{"formula": "B2 RuSi", "xc": "vdW-DF-cx", "DOS within ~0.2 eV of EF [states/eV per atom]": 0.113}